First-principles data

The reaction HfCl4 → HfCl3* + Cl* at a full inhibitor layer of butanethiol (bound by BuSH → C4H9S* + ½ H2; 5.7 per nm²), less one molecule per cell, on Ru(0001)-(2×2)-O (0.25 ML, hcp sites) (1.76 nm² periodic slab model) was studied in r2SCAN+rVV10 (remark: not checked against measurements; from a constrained structure, not a true saddle; the inhibitors move aside, over an unknown barrier; the reference layer relaxed to a lower form; the top may be a constrained point on the way into the layer), where its transition-state energy (relative to the separated reactants) equals 0.28 eV and its shift of the transition-state energy by the inhibitor (inhibited less uninhibited surface, each at its best site) equals 2.59 eV.
The reaction [C6H7N]* + HfCl4 → [C6H7N]·HfCl4 at a full inhibitor layer of aniline (bound by aniline → aniline*; 0.9 per nm²) on amorphous Al2O3 surface with 7.2 F atoms per nm² (1.11 nm² periodic slab model) was studied in r2SCAN+rVV10 (remark: not checked against measurements; one patch of a glass that a learned potential made; the slab has a lower form), where its reaction energy (from the separated reactants to the separated products) equals 1.12 eV.
Within transition-state theory on rev-vdW-DF2//r2SCAN+rVV10, the reaction [C2H3O2]* + Hf(OiPr)4 → OiPr* + [C2H3O2]Hf(OiPr)3* (Hf(OiPr)4 = tetraisopropoxohafnium) at a full inhibitor layer of acetic acid (bound by AcOH → C2H3O2* + ½ H2; 6.7 per nm²) on pristine Cu(111) (1.48 nm² periodic slab, gas held at 10 Pa) (remark: not checked against measurements; a lower path may exist; with estimated vibrations) is found to have a log10 of the rate constant of the reaction from the adsorbed state in s⁻¹ (250 °C) of -16.3.
The reaction Si(nPr)Cl3 → SiC3H7Cl2* + Cl* (Si(nPr)Cl3 = trichloro(propyl)silane) on bare TiN(100) (1.16 nm² cell, gas at 10 Pa) was studied in transition-state theory on optB88-vdW//r2SCAN+rVV10 (remark: r2SCAN+rVV10 missed its lab check on sticking probabilities; its electronic state is in doubt), where its log10 of the net rate per site in s⁻¹, ignoring competing reactions (150 °C) equals -0.8, its log10 of the net rate per site in s⁻¹, ignoring competing reactions (250 °C) equals 2.1, its log10 of the net rate per site in s⁻¹, ignoring competing reactions (350 °C) equals 3.2 and its log10 of the net rate per site in s⁻¹, ignoring competing reactions (450 °C) equals 2.7.
Within HSE06-D3(BJ)//r2SCAN+rVV10, the reaction O-H* + MoO2Cl2 → O-MoO2Cl* + HCl at a full inhibitor layer of bis(dimethylamino)dimethylsilane (bound by SiMe2(NMe2)2 + H* → SiC4H12N* + C2H7N; 1.7 per nm²), less one molecule per cell, on amorphous HfO2 with 6.7 OH/nm² (1.19 nm² periodic slab model) (remark: not checked against measurements; a lower path may exist; from a constrained structure, not a true saddle; includes a rearrangement of the surface; one patch of a glass that a learned potential made; the top may be a constrained point on the way into the layer) is found to have a transition-state energy (relative to the separated reactants) of -0.88 eV and a shift of the transition-state energy by the inhibitor (inhibited less uninhibited surface, each at its best site) of 0.27 eV.
The reaction Si-H* + Ru(tmm)(CO)3 → Si-Ru(CO)3(tmm·H)* (Ru(tmm)(CO)3 = tricarbonyl(trimethylenemethane)ruthenium) at a full inhibitor layer of (dimethylamino)trimethylsilane (bound by SiMe3(NMe2) + H* → SiC3H9* + C2H7N; 3.4 per nm²), less one molecule per cell, on 2×1 reconstruction of Si(100) with one OH and one H coadsorbed on each dimer and OH at the same end of every dimer in a row (1.18 nm² periodic slab, gas held at 10 Pa) was studied in transition-state theory on HSE06-D3(BJ)//r2SCAN+rVV10 (remark: not checked against measurements; with estimated vibrations), where its log10 of the rate constant of the reaction from the adsorbed state in s⁻¹ (250 °C) equals -16.3.
The reaction C6H6O3P* + H* → PhPO3H2 at a full inhibitor layer of phenylphosphonic acid (bound by PhPO3H2 + OH* → PC6H6O3* + H2O; 3.4 per nm²) on amorphous SiO2 with 4.1 OH/nm² (1.45 nm² periodic slab model) was studied in transition-state theory on r2SCAN+rVV10 (remark: this method missed its lab check on layers' densities and losses; one patch of a glass that a learned potential made; the loss may only thin the layer; the saddle may be that of another motion; the slab has a lower form), where its log10 of the net rate per site in s⁻¹, ignoring competing reactions (150 °C) equals -22.9, its log10 of the net rate per site in s⁻¹, ignoring competing reactions (250 °C) equals -14.5, its log10 of the net rate per site in s⁻¹, ignoring competing reactions (350 °C) equals -8.8 and its log10 of the net rate per site in s⁻¹, ignoring competing reactions (450 °C) equals -4.8.
Within transition-state theory on optB88-vdW//r2SCAN+rVV10, MoF6 adsorbed on a full inhibitor layer of butylphosphonic acid (bound by BuPO3H2 → PC4H10O3* + ½ H2; 5.4 per nm²) on pristine W(110) (1.48 nm² periodic slab model) (remark: not checked against measurements; each molecule is taken to wait as the bound ion; the adsorbed precursor is ionized, so this holds only at about one per cell; with estimated vibrations) is found to have a Arrhenius activation energy of molecular desorption (400 °C) of 1.82 eV, a log10 of the rate constant of molecular desorption in s⁻¹ (250 °C) of -2.3, a log10 of the rate constant of molecular desorption in s⁻¹ (400 °C) of 1.7 and a log10 of the rate constant of molecular desorption in s⁻¹ (550 °C) of 4.1.
H2 adsorbed on amorphous Ta2O5 (4.7 OH per nm²) that has undergone O-H* + MoO2Br2 → O-MoO2Br* + HBr (1.27 nm² periodic slab model) was studied in transition-state theory on HSE06-D3(BJ)//r2SCAN+rVV10 (remark: not checked against measurements; one patch of a glass that a learned potential made; the precursor's own reaction is doubtful; the reference surface relaxed to a lower form; the slab has a lower form), where its Arrhenius activation energy of molecular desorption (250 °C) equals 0.04 eV, its log10 of the rate constant of molecular desorption in s⁻¹ (150 °C) equals 11.9, its log10 of the rate constant of molecular desorption in s⁻¹ (250 °C) equals 12.0, its log10 of the rate constant of molecular desorption in s⁻¹ (350 °C) equals 12.1 and its log10 of the rate constant of molecular desorption in s⁻¹ (450 °C) equals 12.1.
Within ωB97M-V//r2SCAN+rVV10, the reaction O-H* + Ru(PhEt)(Et-chd) → O-Ru(PhEt)(Et-chd·H)* (Ru(PhEt)(Et-chd) = (1-ethyl-1,4-cyclohexadiene)(ethylbenzene)ruthenium) on amorphous Si2N2O surface terminated with 1.7 NH2, 3.4 OH and 3.4 NH groups per nm² (1.18 nm² periodic slab model) (remark: r2SCAN+rVV10 missed its lab check on barriers; a lower path may exist; its edge-sharing tetrahedra may be unusually reactive; one patch of a glass that a learned potential made; the slab has a lower form) is found to have an activation barrier (from the adsorbed state) of 1.77 eV and a transition-state energy (relative to the separated reactants) of 0.65 eV.
Within transition-state theory on r2SCAN+rVV10, H2 adsorbed on amorphous MoO3 with 4.1 OH per nm² (a model of molybdenum's native oxide), carrying the product of Mo(MeCp)(CO)2(NO) → Mo(MeCp)(CO)(NO)* + CO (1.46 nm² periodic slab model) (remark: not checked against measurements; one patch of a glass that a learned potential made; the precursor's own reaction is doubtful) is found to have a log10 of the rate constant of molecular desorption in s⁻¹ (350 °C) of 13.1 and a log10 of the rate constant of molecular desorption in s⁻¹ (450 °C) of 13.1.
The reaction Mo(cht)(CO)2* + H2 → Mo(cht)(CO)(H2)* + CO on Cu2O(100) with 5.6 bridging OH per nm² (a model of copper's native oxide), carrying the product of Mo(cht)(CO)3 → Mo(cht)(CO)2* + CO (1.43 nm² periodic slab model) was studied in rev-vdW-DF2//r2SCAN+rVV10 (remark: not checked against measurements), where its reaction energy (from the separated reactants to the adsorbed products) equals 1.10 eV, its reaction energy (from the separated reactants to the separated products) equals 1.49 eV and its desorption energy of the gaseous product equals 0.39 eV.
Tricarbonyl(2,3-dimethylbutadiene)ruthenium adsorbed on β-Si3N4(0001) with 6.0 Si-H/nm² and 6.0 NH/nm² (1.50 nm² periodic slab model) was studied in r2SCAN+rVV10, where its change in the cell's dipole moment on adsorption (positive if its positive end points outward) equals 0.10 e Å, its zero-point correction to the adsorption energy equals 0.02 eV and its harmonic entropy of adsorption (250 °C, 1 bar) equals -194 J/(mol K).
The reaction Ru(tmm)(CO)3 → C7H5O3Ru* + H* (by C-H scission; Ru(tmm)(CO)3 = tricarbonyl(trimethylenemethane)ruthenium) at a full inhibitor layer of trimethoxy(propyl)silane (bound by Si(nPr)(OMe)3 → SiC6H15O3* + ½ H2; 1.4 per nm²) on pristine Co(0001) (1.47 nm² periodic slab model) was studied in rev-vdW-DF2//r2SCAN+rVV10 (remark: not checked against measurements; the inhibitors move aside, over an unknown barrier), where its reaction energy (from the separated reactants to the adsorbed products) equals -2.19 eV.
The reaction Ru(tmm)(CO)3 → Ru(tmm)(CO)3* (between the inhibitors; Ru(tmm)(CO)3 = tricarbonyl(trimethylenemethane)ruthenium) at a full inhibitor layer of (dimethylamino)trimethylsilane (bound by SiMe3(NMe2) → SiC5H14N* + ½ H2; 2.0 per nm²) on pristine Mo(110) (1.54 nm² periodic slab, gas held at 10 Pa) was studied in transition-state theory on r2SCAN+rVV10 (remark: not checked against measurements; from a constrained structure, not a true saddle; the inhibitors move aside, over an unknown barrier; the top may be a constrained point on the way into the layer; with estimated vibrations), where its log10 of the reverse rate constant in s⁻¹ (250 °C) equals -35.1 and its log10 of the reaction probability per collision (250 °C) equals -7.0.
H2 adsorbed on amorphous WO3 with 4.1 OH/nm² (native-oxide model for W) after O-H* + MoCl5 → O-MoCl4* + HCl (1.46 nm² periodic slab model) was studied in r2SCAN+rVV10 (remark: not checked against measurements; one patch of a glass that a learned potential made; the precursor's own reaction is doubtful), where its molecular adsorption energy (negative if bound) equals -0.03 eV.
The reaction Ru(acac)3 → Ru(acac)2* + acac* (Ru(acac)3 = tris(acetylacetonato)ruthenium) on pristine Pt(111) (1.67 nm² periodic slab, gas held at 10 Pa) was studied in transition-state theory on optB88-vdW//r2SCAN+rVV10 (remark: r2SCAN+rVV10 missed its lab check on sticking probabilities; a higher saddle may lie on the way; a structure isn't fully relaxed; its electronic state is in doubt; the adsorbed molecule has a nearly broken bond; the product can fall back, so it assumes a further step that takes 1 s; the saddle may be that of another motion), where its log10 of the net rate per site in s⁻¹, ignoring competing reactions (150 °C) equals -2.0, its log10 of the net rate per site in s⁻¹, ignoring competing reactions (250 °C) equals -1.6, its log10 of the net rate per site in s⁻¹, ignoring competing reactions (350 °C) equals -1.4 and its log10 of the net rate per site in s⁻¹, ignoring competing reactions (450 °C) equals -2.2.